Relaxed structures from a DFT study of a Ga vacancy near the interface of pseudomorphic Al0.25Ga0.75N on GaN(0001)

They can include metastable forms and reference structures, such as a clean host or a free molecule. Learned potentials proposed many of the starting structures, and made any amorphous part.

A periodic cell (Al20Ga139N160, charge -1), relaxed in r2SCAN:
319
Lattice="12.7344 0 0 0 11.0283 0 0 0 25.7721" pbc="T T T"
N 0 1.843 0.705
N 3.184 1.841 0.661
N 6.364 1.843 0.709
N 9.548 1.841 0.663
N 1.591 4.597 0.705
N 4.776 4.598 0.71
N 7.954 4.598 0.71
N 11.143 4.598 0.706
N 0 7.355 0.659
N 3.184 7.358 0.708
N 6.365 7.356 0.665
N 9.548 7.357 0.707
N 1.594 10.112 0.703
N 4.773 10.112 0.71
N 7.957 10.112 0.708
N 11.139 10.11 0.707
Ga 1.598 0.925 1.331
Ga 4.768 0.926 1.339
Ga 7.96 0.925 1.334
Ga 11.137 0.926 1.331
Ga 0 3.681 1.341
Ga 3.183 3.672 1.336
Ga 6.364 3.679 1.349
Ga 9.549 3.675 1.332
Ga 1.587 6.44 1.332
Ga 4.779 6.44 1.338
Ga 7.951 6.44 1.336
Ga 11.147 6.442 1.331
Ga 0.002 9.188 1.329
Ga 3.182 9.194 1.348
Ga 6.365 9.188 1.339
Ga 9.546 9.193 1.343
N 1.595 0.925 3.281
N 4.772 0.926 3.292
N 7.956 0.925 3.287
N 11.139 0.925 3.283
N -0.001 3.685 3.287
N 3.183 3.677 3.288
N 6.364 3.679 3.297
N 9.547 3.683 3.284
N 1.591 6.44 3.282
N 4.776 6.44 3.29
N 7.952 6.44 3.288
N 11.143 6.445 3.282
N 0.005 9.193 3.279
N 3.182 9.196 3.296
N 6.366 9.194 3.292
N 9.542 9.194 3.29
Ga 0.005 1.845 3.917
Ga 3.18 1.842 3.941
Ga 6.365 1.842 3.937
Ga 9.546 1.846 3.921
Ga 1.593 4.604 3.926
Ga 4.772 4.601 3.933
Ga 7.954 4.602 3.928
Ga 11.142 4.606 3.918
Ga 0.003 7.358 3.928
Ga 3.181 7.358 3.933
Ga 6.364 7.358 3.938
Ga 9.547 7.357 3.926
Ga 1.591 10.119 3.933
Ga 4.774 10.115 3.933
Ga 7.956 10.117 3.934
Ga 11.143 10.106 3.909
N 11.14 10.095 5.85
N 3.178 1.842 5.888
N 6.37 1.843 5.891
N 0.002 1.851 5.863
N 9.547 1.852 5.869
N 1.592 4.606 5.872
N 4.774 4.603 5.881
N 7.951 4.604 5.878
N 11.141 4.614 5.864
N 0.005 7.359 5.874
N 3.181 7.36 5.881
N 6.364 7.361 5.889
N 9.544 7.359 5.878
N 1.591 10.126 5.881
N 4.775 10.115 5.879
N 7.957 10.124 5.891
Ga 1.583 0.931 6.55
Ga 4.77 0.922 6.531
Ga 7.966 0.935 6.532
Ga 11.146 0.906 6.455
Ga 3.179 3.683 6.528
Ga 6.36 3.684 6.53
Ga 9.553 3.698 6.5
Ga 12.731 3.692 6.506
Ga 1.592 6.44 6.53
Ga 4.768 6.44 6.532
Ga 7.955 6.439 6.525
Ga 11.145 6.451 6.516
Ga 0.004 9.197 6.521
Ga 3.179 9.2 6.533
Ga 6.362 9.2 6.53
Ga 9.551 9.195 6.518
N 11.14 0.871 8.373
N 9.56 3.706 8.446
N 1.553 0.949 8.505
N 4.779 0.918 8.466
N 7.993 0.947 8.513
N 3.175 3.691 8.461
N 6.361 3.679 8.485
N 12.717 3.699 8.452
N 1.59 6.439 8.479
N 4.772 6.44 8.479
N 7.956 6.432 8.479
N 11.141 6.465 8.46
N 3.184 9.204 8.469
N 6.373 9.201 8.484
N 9.544 9.193 8.475
N 12.732 9.195 8.454
Ga 9.636 1.861 9.034
Ga 6.358 1.839 9.116
Ga 12.662 1.845 9.056
Ga 1.587 4.592 9.112
Ga 4.756 4.597 9.135
Ga 7.96 4.589 9.109
Ga 11.144 4.641 9.113
Ga 0.008 7.372 9.123
Ga 3.177 7.37 9.133
Ga 6.362 7.354 9.114
Ga 9.547 7.356 9.114
Ga 4.765 10.118 9.123
Ga 7.964 10.121 9.105
Ga 11.154 10.098 9.095
Ga 3.17 1.848 9.168
Ga 1.583 10.13 9.186
N 10.245 2.071 10.898
N 11.926 2.099 10.883
N 3.305 1.921 11.015
N 1.579 10.006 11.039
N 6.415 1.838 11.072
N 1.559 4.554 11.068
N 4.788 4.615 11.084
N 7.984 4.561 11.071
N 11.129 4.752 11.061
N 0.002 7.333 11.068
N 3.194 7.326 11.082
N 6.378 7.341 11.068
N 9.523 7.36 11.071
N 11.147 10.02 11.06
N 4.786 10.101 11.077
N 7.967 10.098 11.074
Ga 4.67 0.914 11.714
Ga 3.17 3.627 11.712
Ga 6.359 3.677 11.704
Ga 12.651 3.743 11.702
Ga 9.631 3.756 11.707
Ga 1.591 6.417 11.702
Ga 4.772 6.43 11.717
Ga 7.958 6.416 11.711
Ga 11.143 6.514 11.73
Ga 0.078 9.168 11.712
Ga 3.131 9.222 11.693
Ga 6.333 9.155 11.718
Ga 9.547 9.163 11.721
Ga 7.742 0.777 11.819
Ga 11.239 0.672 11.882
N 12.714 3.669 13.639
N 4.751 0.929 13.68
N 7.996 0.926 13.687
N 11.11 0.889 13.748
N 3.185 3.643 13.681
N 9.556 3.627 13.661
N 6.368 3.67 13.653
N 1.557 6.437 13.671
N 4.81 6.45 13.681
N 7.928 6.438 13.674
N 11.167 6.456 13.693
N 6.373 9.149 13.679
N 12.73 9.133 13.686
N 3.184 9.181 13.653
N 9.55 9.179 13.667
N 1.609 0.942 13.862
Ga 0.046 1.822 14.298
Al 3.144 1.819 14.258
Ga 6.335 1.846 14.307
Al 9.564 1.835 14.284
Ga 1.59 4.578 14.278
Ga 4.763 4.592 14.286
Ga 7.958 4.582 14.287
Ga 11.147 4.596 14.299
Al 0.009 7.346 14.285
Al 6.364 7.342 14.281
Ga 9.546 7.338 14.305
Ga 3.177 7.355 14.28
Ga 4.758 10.105 14.288
Ga 7.963 10.076 14.321
Ga 11.161 10.055 14.348
Ga 1.59 10.152 14.251
N 3.214 1.85 16.191
N 9.545 1.833 16.174
N 1.556 4.568 16.247
N 4.813 4.577 16.25
N 7.93 4.571 16.247
N 6.372 7.349 16.176
N 12.733 7.34 16.183
N 3.185 7.377 16.248
N 6.375 1.869 16.255
N 12.705 1.887 16.282
N 11.167 4.577 16.254
N 9.545 7.383 16.261
N 1.621 10.061 16.266
N 4.746 10.085 16.252
N 7.991 10.086 16.264
N 11.11 10.074 16.287
Ga 1.601 0.917 16.784
Ga 3.186 3.664 16.846
Al 6.366 3.674 16.847
Ga 1.588 6.426 16.846
Ga 4.779 6.432 16.846
Al 3.177 9.182 16.843
Ga 4.766 0.919 16.853
Ga 7.966 0.921 16.859
Ga 11.138 0.92 16.86
Ga 9.551 3.664 16.854
Al 12.73 3.673 16.856
Ga 7.95 6.429 16.855
Ga 11.149 6.434 16.856
Ga 0.017 9.172 16.862
Ga 6.359 9.178 16.855
Al 9.55 9.181 16.869
N 6.368 3.672 18.74
N 3.189 9.184 18.743
N 1.625 0.936 18.788
N 4.747 0.933 18.815
N 7.992 0.935 18.815
N 11.103 0.932 18.82
N 3.184 3.641 18.812
N 9.549 3.633 18.812
N 12.732 3.681 18.75
N 1.559 6.45 18.81
N 4.81 6.45 18.809
N 7.924 6.446 18.813
N 11.173 6.449 18.815
N 6.368 9.148 18.813
N 12.732 9.145 18.823
N 9.546 9.184 18.755
Ga 0.007 1.838 19.395
Al 3.178 1.834 19.395
Ga 6.365 1.841 19.413
Al 9.551 1.834 19.416
Ga 1.588 4.591 19.411
Ga 4.779 4.59 19.409
Ga 7.952 4.587 19.413
Ga 11.147 4.589 19.415
Al 0.001 7.348 19.413
Al 6.366 7.348 19.411
Ga 3.184 7.356 19.408
Ga 9.549 7.352 19.417
Ga 1.6 10.111 19.395
Ga 4.769 10.102 19.411
Ga 7.961 10.103 19.417
Ga 11.138 10.102 19.415
N 3.183 1.837 21.292
N 9.548 1.838 21.305
N 0 7.349 21.303
N 6.367 7.351 21.301
N 0 1.875 21.364
N 6.367 1.876 21.372
N 1.559 4.575 21.372
N 4.809 4.576 21.37
N 7.925 4.575 21.372
N 11.173 4.575 21.374
N 3.184 7.388 21.37
N 9.549 7.388 21.375
N 1.625 10.09 21.364
N 4.743 10.089 21.371
N 7.99 10.09 21.375
N 11.108 10.088 21.375
Ga 1.598 0.922 21.963
Ga 4.766 0.922 21.967
Ga 7.963 0.923 21.974
Ga 11.138 0.923 21.968
Al 0 3.673 21.968
Ga 3.183 3.666 21.966
Al 6.365 3.676 21.974
Ga 9.549 3.668 21.974
Ga 1.586 6.435 21.971
Ga 4.78 6.436 21.971
Ga 7.95 6.436 21.974
Ga 11.149 6.436 21.973
Ga 0.002 9.183 21.966
Al 3.182 9.19 21.968
Ga 6.365 9.182 21.973
Al 9.55 9.19 21.974
N 1.627 0.941 23.923
N 4.739 0.94 23.926
N 7.992 0.941 23.93
N 11.106 0.941 23.927
N 3.184 3.636 23.925
N 9.548 3.637 23.93
N -0.001 3.677 23.862
N 6.365 3.677 23.866
N 1.557 6.454 23.928
N 4.809 6.454 23.928
N 7.921 6.454 23.929
N 11.176 6.455 23.929
N 0 9.151 23.925
N 3.183 9.191 23.862
N 6.365 9.15 23.93
N 9.548 9.191 23.866
Ga 0 1.843 24.526
Al 3.183 1.839 24.536
Ga 6.364 1.843 24.53
Al 9.55 1.839 24.538
Ga 1.588 4.594 24.526
Ga 4.777 4.594 24.53
Ga 7.953 4.594 24.531
Ga 11.146 4.594 24.528
Al 0 7.354 24.536
Ga 3.183 7.359 24.529
Al 6.365 7.354 24.54
Ga 9.549 7.357 24.529
Ga 1.596 10.109 24.525
Ga 4.77 10.109 24.53
Ga 7.96 10.108 24.53
Ga 11.139 10.108 24.527

A periodic cell (Al20Ga139N160, charge -1), relaxed in r2SCAN:
319
Lattice="12.7344 0 0 0 11.0283 0 0 0 25.7721" pbc="T T T"
N 0.002 1.843 0.712
N 3.185 1.841 0.665
N 6.366 1.844 0.711
N 9.549 1.84 0.666
N 1.593 4.595 0.714
N 4.778 4.595 0.71
N 7.954 4.595 0.71
N 11.147 4.595 0.713
N 0.003 7.354 0.669
N 3.186 7.357 0.712
N 6.366 7.355 0.664
N 9.551 7.356 0.711
N 1.596 10.112 0.711
N 4.775 10.113 0.711
N 7.96 10.112 0.711
N 11.143 10.111 0.714
Ga 1.6 0.926 1.346
Ga 4.77 0.926 1.348
Ga 7.963 0.926 1.346
Ga 11.14 0.926 1.344
Ga 3.186 3.672 1.349
Ga 9.552 3.673 1.342
Ga 1.59 6.438 1.347
Ga 4.782 6.437 1.344
Ga 7.955 6.439 1.341
Ga 11.15 6.439 1.344
Ga 0.004 9.188 1.345
Ga 6.367 9.188 1.344
Ga 0.004 3.679 1.361
Ga 6.367 3.678 1.361
Ga 3.186 9.195 1.358
Ga 9.553 9.194 1.354
N 1.61 0.932 3.296
N 4.785 0.932 3.299
N 7.973 0.932 3.297
N 11.158 0.932 3.294
N 0.018 3.686 3.308
N 3.197 3.681 3.3
N 6.378 3.684 3.31
N 9.566 3.685 3.292
N 1.604 6.441 3.297
N 4.79 6.441 3.296
N 7.972 6.444 3.292
N 11.159 6.445 3.293
N 0.017 9.2 3.295
N 3.198 9.204 3.305
N 6.378 9.2 3.296
N 9.566 9.2 3.299
Ga 9.57 1.849 3.943
Ga 7.978 4.606 3.938
Ga 11.159 4.607 3.942
Ga 0.016 7.365 3.946
Ga 3.197 7.364 3.939
Ga 6.382 7.362 3.94
Ga 9.568 7.363 3.94
Ga 7.976 10.12 3.938
Ga 11.161 10.121 3.941
Ga 0.02 1.846 3.952
Ga 3.197 1.848 3.96
Ga 6.378 1.844 3.952
Ga 1.611 4.604 3.955
Ga 4.784 4.603 3.952
Ga 1.606 10.126 3.951
Ga 4.79 10.126 3.951
N 6.388 1.848 5.906
N 0.036 1.851 5.897
N 3.209 1.855 5.906
N 9.584 1.856 5.888
N 1.627 4.61 5.907
N 4.792 4.608 5.905
N 7.992 4.612 5.886
N 11.171 4.614 5.889
N 0.027 7.373 5.89
N 3.208 7.374 5.883
N 6.395 7.369 5.886
N 9.581 7.37 5.889
N 1.617 10.138 5.896
N 4.802 10.138 5.902
N 7.991 10.125 5.885
N 11.171 10.128 5.885
Ga 7.997 0.935 6.53
Ga 11.18 0.936 6.546
Ga 0.027 3.689 6.546
Ga 6.399 3.696 6.526
Ga 9.586 3.692 6.539
Ga 1.619 6.457 6.539
Ga 4.798 6.457 6.527
Ga 7.991 6.452 6.53
Ga 11.175 6.451 6.542
Ga 0.03 9.215 6.547
Ga 3.204 9.213 6.541
Ga 6.398 9.211 6.527
Ga 9.587 9.21 6.538
Ga 1.626 0.942 6.588
Ga 4.786 0.945 6.58
Ga 3.207 3.677 6.582
N 8.015 0.939 8.473
N 11.192 0.938 8.481
N 1.643 0.951 8.529
N 4.791 0.957 8.546
N 0.036 3.701 8.48
N 3.218 3.675 8.548
N 6.418 3.705 8.47
N 9.598 3.695 8.487
N 1.626 6.474 8.483
N 4.811 6.468 8.47
N 8.003 6.455 8.479
N 11.183 6.459 8.488
N 0.035 9.224 8.481
N 3.219 9.217 8.475
N 6.417 9.213 8.472
N 9.596 9.214 8.489
Ga 6.428 1.865 9.096
Ga 9.617 1.854 9.139
Ga 1.609 4.635 9.113
Ga 4.827 4.631 9.095
Ga 8.013 4.618 9.12
Ga 11.193 4.618 9.142
Ga 0.036 7.401 9.142
Ga 3.218 7.391 9.133
Ga 6.41 7.376 9.11
Ga 9.596 7.378 9.127
Ga 4.811 10.115 9.106
Ga 8.006 10.133 9.121
Ga 11.195 10.143 9.144
Ga 0.052 1.857 9.213
Ga 1.626 10.147 9.209
Ga 3.176 1.837 9.324
N 6.504 1.875 11.035
N 4.886 4.683 11.034
N 9.617 1.855 11.089
N 12.721 1.928 11.079
N 8.026 4.624 11.073
N 1.61 4.674 11.057
N 11.178 4.653 11.093
N 0.016 7.397 11.092
N 3.249 7.367 11.085
N 6.437 7.382 11.06
N 9.589 7.389 11.082
N 1.648 10.048 11.074
N 4.848 10.093 11.052
N 8.014 10.134 11.076
N 11.195 10.147 11.101
N 3.364 1.945 11.32
Ga 4.963 0.895 11.599
Ga 3.251 3.858 11.6
Ga 8.057 0.941 11.706
Ga 11.275 0.972 11.727
Ga 0.048 3.668 11.693
Ga 6.429 3.703 11.672
Ga 9.618 3.69 11.705
Ga 1.617 6.505 11.699
Ga 4.841 6.492 11.701
Ga 8.012 6.456 11.707
Ga 11.184 6.472 11.715
Ga 3.19 9.248 11.69
Ga 6.433 9.202 11.703
Ga 9.616 9.227 11.705
Ga 0.095 9.276 11.726
Al 3.268 1.89 13.306
N 4.867 0.92 13.571
N 6.404 3.694 13.624
N 3.223 3.756 13.571
N 8.057 0.951 13.674
N 11.229 0.976 13.726
N 0.041 3.697 13.668
N 9.591 3.658 13.68
N 1.584 6.498 13.672
N 4.843 6.484 13.668
N 7.962 6.466 13.675
N 11.209 6.489 13.687
N 0.083 9.243 13.725
N 3.216 9.229 13.663
N 6.416 9.162 13.669
N 9.602 9.217 13.664
Ga 6.41 1.852 14.239
Ga 1.621 4.631 14.242
Ga 4.805 4.613 14.239
Ga 4.815 10.127 14.242
Al 9.613 1.854 14.276
Ga 7.991 4.605 14.272
Ga 11.177 4.623 14.283
Al 0.034 7.404 14.277
Ga 3.211 7.379 14.27
Al 6.399 7.364 14.269
Ga 9.58 7.375 14.287
Ga 7.998 10.124 14.278
Ga 11.194 10.144 14.307
Ga 0.088 1.913 14.407
Ga 1.693 10.155 14.405
N 2.044 1.185 14.506
N 2.869 1.659 15.951
N 9.499 1.833 16.176
N 6.292 1.852 16.203
N 4.753 4.526 16.203
N 1.506 4.573 16.214
N 7.894 4.562 16.236
N 6.348 7.329 16.169
N 12.711 7.333 16.178
N 3.171 7.363 16.241
N 4.716 10.047 16.211
N 7.967 10.082 16.243
N 12.64 1.874 16.346
N 11.14 4.575 16.252
N 9.531 7.383 16.252
N 1.579 10.017 16.344
N 11.087 10.083 16.273
Ga 4.671 0.873 16.702
Ga 3.092 3.613 16.703
Ga 7.909 0.912 16.829
Al 6.324 3.652 16.809
Ga 9.519 3.663 16.843
Ga 1.567 6.424 16.836
Ga 4.755 6.4 16.824
Ga 7.935 6.421 16.84
Ga 11.124 6.427 16.847
Ga 6.347 9.166 16.831
Al 9.525 9.182 16.847
Ga 1.436 0.833 16.939
Ga 11.059 0.909 16.878
Al 12.687 3.68 16.867
Ga 12.685 9.139 16.879
Al 3.164 9.15 16.862
N 4.667 0.928 18.705
N 3.139 3.582 18.706
N 6.333 3.658 18.705
N 9.517 9.177 18.743
N 7.943 0.926 18.792
N 11.057 0.92 18.836
N 9.517 3.625 18.806
N 12.697 3.67 18.756
N 1.535 6.432 18.801
N 4.781 6.421 18.787
N 7.899 6.437 18.801
N 11.146 6.44 18.811
N 6.334 9.137 18.794
N 12.694 9.126 18.837
N 3.16 9.163 18.751
N 1.565 0.907 18.858
Al 3.137 1.814 19.387
Ga 6.306 1.825 19.362
Al 9.501 1.827 19.413
Ga 12.677 1.838 19.43
Ga 1.565 4.567 19.385
Ga 4.736 4.554 19.36
Ga 7.916 4.576 19.397
Ga 11.11 4.584 19.417
Ga 3.163 7.33 19.407
Al 6.337 7.333 19.395
Ga 9.521 7.346 19.41
Al 12.707 7.326 19.419
Ga 1.565 10.065 19.429
Ga 4.738 10.1 19.381
Ga 7.93 10.094 19.402
Ga 11.1 10.088 19.427
N 3.16 1.827 21.278
N 9.517 1.829 21.302
N 6.33 1.861 21.332
N 4.776 4.557 21.331
N 6.342 7.341 21.287
N 12.715 7.334 21.307
N 4.72 10.088 21.346
N 12.704 1.867 21.382
N 1.544 4.559 21.35
N 7.896 4.564 21.358
N 11.149 4.566 21.375
N 3.165 7.375 21.365
N 9.527 7.38 21.37
N 1.603 10.073 21.381
N 7.967 10.08 21.362
N 11.085 10.078 21.383
Ga 1.575 0.912 21.968
Ga 4.743 0.914 21.965
Ga 7.93 0.914 21.963
Ga 11.105 0.913 21.979
Ga 3.163 3.654 21.966
Al 6.337 3.661 21.951
Ga 9.522 3.66 21.973
Al 12.714 3.669 21.972
Ga 1.57 6.42 21.971
Ga 4.762 6.417 21.959
Ga 7.928 6.426 21.967
Ga 11.126 6.427 21.978
Al 3.168 9.178 21.969
Ga 6.342 9.173 21.962
Al 9.525 9.18 21.977
Ga 12.711 9.167 21.981
N 6.351 3.669 23.848
N 1.617 0.936 23.925
N 4.727 0.934 23.921
N 7.976 0.937 23.921
N 11.093 0.936 23.933
N 3.172 3.629 23.921
N 9.536 3.632 23.929
N 12.725 3.675 23.864
N 1.548 6.446 23.927
N 4.8 6.443 23.918
N 7.911 6.447 23.924
N 11.166 6.45 23.932
N 6.353 9.145 23.92
N 12.723 9.144 23.934
N 3.176 9.184 23.861
N 9.536 9.186 23.868
Al 3.173 1.834 24.542
Ga 6.353 1.84 24.532
Al 9.536 1.835 24.543
Ga 12.724 1.84 24.534
Ga 1.579 4.588 24.537
Ga 4.769 4.586 24.532
Ga 7.939 4.587 24.53
Ga 11.136 4.589 24.536
Al 6.356 7.348 24.538
Al 12.726 7.347 24.545
Ga 3.176 7.351 24.532
Ga 9.538 7.352 24.535
Ga 1.588 10.103 24.533
Ga 4.761 10.104 24.534
Ga 7.948 10.105 24.532
Ga 11.127 10.103 24.537

A periodic cell (Al20Ga139N160, charge -1), relaxed in r2SCAN:
319
Lattice="12.7344 0 0 0 11.0283 0 0 0 25.7721" pbc="T T T"
N -0.001 1.841 0.708
N 3.183 1.839 0.663
N 6.367 1.841 0.71
N 9.55 1.839 0.664
N 1.589 4.594 0.708
N 4.777 4.595 0.71
N 7.956 4.595 0.711
N 11.143 4.595 0.71
N -0.001 7.353 0.663
N 3.183 7.354 0.709
N 6.367 7.352 0.665
N 9.55 7.354 0.71
N 1.593 10.109 0.708
N 4.773 10.109 0.709
N 7.96 10.109 0.71
N 11.14 10.109 0.709
Ga 1.596 0.923 1.335
Ga 4.769 0.923 1.336
Ga 7.963 0.922 1.338
Ga 11.136 0.923 1.336
Ga -0.001 3.676 1.348
Ga 3.183 3.671 1.337
Ga 9.55 3.671 1.338
Ga 1.586 6.437 1.336
Ga 4.779 6.436 1.338
Ga 7.953 6.436 1.34
Ga 11.147 6.436 1.337
Ga -0.001 9.185 1.335
Ga 3.182 9.191 1.348
Ga 6.366 9.184 1.337
Ga 9.549 9.19 1.349
Ga 6.366 3.676 1.35
N 1.592 0.92 3.287
N 4.772 0.92 3.289
N 7.959 0.919 3.291
N 11.138 0.92 3.288
N 3.183 3.674 3.289
N 6.366 3.676 3.299
N 9.549 3.674 3.291
N 12.733 3.676 3.296
N 1.589 6.434 3.288
N 4.776 6.433 3.291
N 7.955 6.433 3.293
N 11.142 6.434 3.29
N 3.182 9.189 3.296
N 6.366 9.187 3.29
N 9.548 9.188 3.297
N 12.733 9.187 3.288
Ga 3.182 1.838 3.935
Ga 6.365 1.837 3.934
Ga 9.549 1.838 3.936
Ga 12.733 1.837 3.931
Ga 1.592 4.596 3.932
Ga 4.773 4.595 3.935
Ga 7.958 4.594 3.937
Ga 11.14 4.595 3.934
Ga -0.001 7.351 3.935
Ga 3.182 7.35 3.933
Ga 6.365 7.351 3.939
Ga 9.55 7.35 3.935
Ga 1.589 10.11 3.93
Ga 4.775 10.109 3.93
Ga 7.956 10.109 3.934
Ga 11.141 10.109 3.929
N 3.181 1.837 5.882
N 6.365 1.837 5.885
N 9.547 1.837 5.885
N 12.732 1.836 5.879
N 1.591 4.596 5.881
N 4.774 4.594 5.886
N 7.957 4.592 5.889
N 11.14 4.594 5.884
N 3.182 7.349 5.882
N 9.549 7.349 5.886
N 12.733 7.349 5.883
N 6.365 7.35 5.889
N 1.589 10.109 5.879
N 4.776 10.108 5.878
N 7.956 10.108 5.885
N 11.138 10.107 5.876
Ga 1.589 0.918 6.529
Ga 4.771 0.916 6.527
Ga 7.955 0.917 6.53
Ga 11.141 0.915 6.524
Ga 0 3.675 6.527
Ga 3.18 3.674 6.53
Ga 6.363 3.673 6.533
Ga 9.551 3.674 6.532
Ga 1.591 6.433 6.531
Ga 4.771 6.431 6.532
Ga 7.957 6.431 6.531
Ga 11.142 6.431 6.531
Ga 3.182 9.19 6.524
Ga 6.363 9.19 6.529
Ga 9.549 9.189 6.529
Ga 12.73 9.19 6.522
N 1.587 0.917 8.472
N 4.772 0.913 8.469
N 7.954 0.917 8.48
N 11.135 0.91 8.464
N 0.003 3.678 8.47
N 3.178 3.677 8.473
N 6.363 3.672 8.486
N 9.551 3.672 8.483
N 1.59 6.437 8.481
N 4.772 6.431 8.481
N 7.956 6.427 8.481
N 11.141 6.429 8.48
N 3.188 9.191 8.465
N 6.365 9.187 8.479
N 9.544 9.185 8.481
N 12.722 9.188 8.46
Ga 0.002 1.828 9.139
Ga 3.168 1.829 9.147
Ga 6.355 1.83 9.126
Ga 9.555 1.83 9.122
Ga 1.592 4.595 9.123
Ga 4.765 4.59 9.13
Ga 7.958 4.589 9.124
Ga 11.149 4.588 9.127
Ga 6.363 7.349 9.12
Ga 9.55 7.346 9.122
Ga -0.001 7.36 9.124
Ga 3.18 7.361 9.128
Ga 1.585 10.113 9.135
Ga 4.77 10.11 9.122
Ga 7.954 10.107 9.122
Ga 11.143 10.108 9.118
N 3.339 1.922 11.025
N 12.566 1.919 11.014
N 1.581 9.936 11.003
N 6.379 1.83 11.079
N 9.529 1.83 11.072
N 1.597 4.604 11.076
N 4.787 4.615 11.082
N 7.961 4.592 11.078
N 11.135 4.603 11.079
N 3.195 7.346 11.079
N 9.543 7.347 11.076
N 12.72 7.34 11.072
N 6.372 7.354 11.071
N 4.785 10.106 11.075
N 7.954 10.105 11.077
N 11.131 10.102 11.072
Ga 4.751 0.909 11.728
Ga 7.957 0.908 11.723
Ga 11.155 0.908 11.722
Ga 0.019 3.659 11.71
Ga 3.176 3.661 11.723
Ga 6.362 3.669 11.703
Ga 9.557 3.666 11.712
Ga 1.592 6.443 11.711
Ga 4.781 6.439 11.72
Ga 7.955 6.43 11.716
Ga 11.14 6.435 11.72
Ga 0.005 9.21 11.714
Ga 3.171 9.218 11.704
Ga 6.363 9.188 11.717
Ga 9.548 9.187 11.705
N 4.755 0.937 13.685
N 7.99 0.935 13.681
N 11.103 0.936 13.679
N 9.551 3.64 13.675
N -0.001 3.687 13.656
N 3.19 3.655 13.683
N 6.369 3.676 13.654
N 1.561 6.456 13.676
N 4.81 6.457 13.681
N 7.928 6.451 13.677
N 11.17 6.454 13.68
N 3.187 9.192 13.653
N 6.368 9.156 13.679
N 9.548 9.191 13.654
N 12.728 9.153 13.675
N 1.628 0.952 13.882
Ga 0.015 1.833 14.264
Al 3.18 1.842 14.27
Ga 6.367 1.838 14.292
Al 9.553 1.837 14.277
Ga 1.593 4.596 14.288
Ga 4.777 4.6 14.289
Ga 7.96 4.594 14.288
Ga 11.146 4.595 14.287
Al 0.001 7.358 14.274
Ga 3.182 7.361 14.285
Al 6.368 7.356 14.279
Ga 9.551 7.355 14.29
Ga 1.59 10.136 14.255
Ga 4.769 10.113 14.291
Ga 7.959 10.109 14.292
Ga 11.147 10.113 14.289
N 9.549 1.841 16.175
N 3.211 1.857 16.192
N 7.93 4.581 16.249
N 11.171 4.584 16.249
N 3.187 7.389 16.248
N 6.371 7.357 16.176
N 12.733 7.353 16.173
N 6.375 1.878 16.253
N 12.717 1.888 16.26
N 1.562 4.582 16.252
N 4.813 4.585 16.251
N 9.55 7.392 16.25
N 1.623 10.078 16.255
N 4.747 10.094 16.253
N 7.991 10.094 16.252
N 11.11 10.093 16.251
Ga 1.6 0.928 16.799
Ga 7.968 0.926 16.849
Ga 11.139 0.927 16.846
Al 6.369 3.679 16.845
Ga 9.553 3.671 16.847
Al 12.733 3.68 16.843
Ga 1.587 6.441 16.845
Ga 4.783 6.441 16.847
Ga 7.954 6.439 16.849
Ga 11.149 6.44 16.847
Ga 0.004 9.187 16.844
Al 3.182 9.193 16.842
Ga 6.367 9.188 16.85
Al 9.552 9.194 16.845
Ga 4.775 0.927 16.852
Ga 3.188 3.677 16.85
N 0 3.683 18.741
N 6.369 3.679 18.74
N 3.187 9.192 18.74
N 9.55 9.192 18.74
N 1.627 0.942 18.79
N 4.747 0.94 18.814
N 7.993 0.941 18.811
N 11.108 0.94 18.811
N 3.185 3.646 18.813
N 9.551 3.64 18.809
N 1.559 6.457 18.808
N 4.81 6.456 18.809
N 7.927 6.454 18.809
N 11.175 6.456 18.809
N 6.369 9.154 18.811
N 12.732 9.154 18.809
Ga 0.006 1.845 19.396
Al 3.181 1.84 19.398
Ga 6.369 1.847 19.41
Al 9.553 1.84 19.409
Ga 1.587 4.597 19.408
Ga 4.782 4.596 19.41
Ga 7.955 4.594 19.409
Ga 11.149 4.595 19.408
Al 0.001 7.356 19.407
Ga 3.184 7.362 19.408
Al 6.368 7.355 19.409
Ga 9.552 7.361 19.409
Ga 1.598 10.115 19.396
Ga 4.771 10.108 19.409
Ga 7.966 10.109 19.41
Ga 11.138 10.109 19.407
N 3.184 1.84 21.294
N 9.551 1.841 21.3
N 0 7.354 21.299
N 6.368 7.354 21.3
N 0.001 1.878 21.363
N 6.368 1.879 21.371
N 1.559 4.579 21.369
N 4.81 4.579 21.37
N 7.926 4.578 21.37
N 11.175 4.579 21.369
N 3.184 7.392 21.369
N 9.551 7.393 21.37
N 1.625 10.093 21.363
N 4.743 10.092 21.37
N 7.992 10.092 21.37
N 11.109 10.092 21.369
Ga 1.598 0.925 21.965
Ga 4.768 0.925 21.967
Ga 7.966 0.925 21.971
Ga 11.138 0.925 21.967
Al 0 3.677 21.968
Ga 3.184 3.67 21.967
Al 6.367 3.679 21.973
Ga 9.551 3.671 21.971
Ga 1.586 6.439 21.97
Ga 4.782 6.439 21.971
Ga 7.953 6.439 21.971
Ga 11.149 6.439 21.97
Ga 0.001 9.186 21.966
Al 3.182 9.193 21.968
Ga 6.367 9.185 21.971
Al 9.551 9.193 21.972
N 1.626 0.941 23.924
N 4.74 0.941 23.926
N 7.994 0.941 23.929
N 11.107 0.941 23.926
N 3.183 3.637 23.926
N 9.55 3.637 23.928
N -0.001 3.677 23.863
N 6.367 3.678 23.866
N 1.556 6.455 23.927
N 4.81 6.455 23.928
N 7.924 6.455 23.929
N 11.177 6.455 23.928
N 0 9.151 23.926
N 3.183 9.192 23.863
N 6.367 9.151 23.929
N 9.55 9.191 23.865
Ga 0 1.844 24.528
Al 3.183 1.839 24.537
Ga 6.367 1.844 24.53
Al 9.551 1.839 24.539
Ga 1.588 4.594 24.528
Ga 4.778 4.594 24.53
Ga 7.955 4.594 24.532
Ga 11.146 4.594 24.53
Al 0 7.354 24.538
Ga 3.183 7.358 24.529
Al 6.367 7.353 24.54
Ga 9.55 7.358 24.531
Ga 1.595 10.109 24.528
Ga 4.771 10.109 24.529
Ga 7.962 10.108 24.53
Ga 11.139 10.109 24.529
